Mg2HgS2Se (P3m1), constrained to the Cd2HgS2Se lattice by MACE-MPA-0 (machine-learned potential) => lowest optical phonon at the zone centre (negative if imaginary) 38.57 cm⁻¹
Cs2AgInCl6 double perovskite (Fm-3m) by optB88-vdW => lowest optical phonon at the zone centre (negative if imaginary) 29.82 cm⁻¹
CdHgSTe (R3m), +3% biaxial strain in the (0001) plane, other dimensions held by PET-OMAD-S (machine-learned potential) => lowest optical phonon at the zone centre (negative if imaginary) 22.80 cm⁻¹
AlInGa2O6 (P-3m1) by MACE-MPA-0 (machine-learned potential) => lowest optical phonon at the zone centre (negative if imaginary) 96.55 cm⁻¹
Sb2Te3 (R-3m), -2% (0001) biaxial strain by PBE+D3(BJ) => lowest optical phonon at the zone centre (negative if imaginary) 51.82 cm⁻¹
γ-P3N5 by DFT (LDA) => lowest optical phonon at the zone centre (negative if imaginary) 261.3 cm⁻¹, mean electronic relative permittivity 5.326, long-wavelength refractive index (mean over directions) 2.308
CdZn7S6Te2 (P3m1) by Stillinger-Weber (force field) => lowest optical phonon at the zone centre (negative if imaginary) 30.02 cm⁻¹
C, 2D form, isotropic in-plane strain of -1.6% by AM05 => lowest optical phonon at the zone centre (negative if imaginary) 806.4 cm⁻¹
YScAl2O6 (I-42m) by DFT-r2SCAN => lowest optical phonon at the zone centre (negative if imaginary) -238.7 cm⁻¹
smithsonite (ZnCO3) by DFT-PBEsol => lowest optical phonon at the zone centre (negative if imaginary) 150.7 cm⁻¹, mean electronic relative permittivity 3.486, long-wavelength refractive index (mean over directions) 1.867, birefringence (extraordinary less ordinary index) -0.255 [measured: refractive index 1.7, size of the birefringence 0.23 (smithsonite, at 589 nm)]
AgCuCl2 (R3m), 1.5 GPa by GFN1-xTB (tight binding) => lowest optical phonon at the zone centre (negative if imaginary) 36.53 cm⁻¹
GaVO4 (Cmmm) by MACE-MPA-0 (machine-learned potential) => lowest optical phonon at the zone centre (negative if imaginary) -246.9 cm⁻¹
MgYAuPb (F-43m), -1% (001) biaxial strain by DFT-PBE => lowest optical phonon at the zone centre (negative if imaginary) 49.79 cm⁻¹
CaH2O2, 2D form by DFT-r2SCAN => lowest optical phonon at the zone centre (negative if imaginary) 248.9 cm⁻¹
Zr8CN7 (C2/m) by DFT-PBE => lowest optical phonon at the zone centre (negative if imaginary) 121.6 cm⁻¹
anatase TiO2 (I4_1/amd), uniaxially strained by +2% along [001] by PET-OMAD-S (machine-learned potential) => lowest optical phonon at the zone centre (negative if imaginary) 132.6 cm⁻¹
InGaAl2P4 (P-4m2) by DFT (LDA) => lowest optical phonon at the zone centre (negative if imaginary) 67.94 cm⁻¹
Y2Ag5Al (R-3m) by PET-OMat-S (machine-learned potential) => lowest optical phonon at the zone centre (negative if imaginary) 34.29 cm⁻¹
NaYIr5Cu5 (Cmm2) by PET-MAD-S 1.6 (machine-learned potential) => lowest optical phonon at the zone centre (negative if imaginary) 63.74 cm⁻¹
Cd3HgZnS5 (Cm) by MACE-MPA-0 (machine-learned potential) => lowest optical phonon at the zone centre (negative if imaginary) 28.83 cm⁻¹
YSc2InN4 (I4/mmm) by PET-MAD-S 1.6+D3(BJ) (machine-learned potential) => lowest optical phonon at the zone centre (negative if imaginary) 165.3 cm⁻¹
Cd7S5Se2 (R3m) by PET-MAD-S 1.6+D3(BJ) (machine-learned potential) => lowest optical phonon at the zone centre (negative if imaginary) 19.29 cm⁻¹
laurite (RuS2) by PET-OMAD-S+D3(BJ) (machine-learned potential) => lowest optical phonon at the zone centre (negative if imaginary) 179.7 cm⁻¹
Ti2TaCo6Pt3 (Pmm2) by PET-OMat-S (machine-learned potential) => lowest optical phonon at the zone centre (negative if imaginary) 83.19 cm⁻¹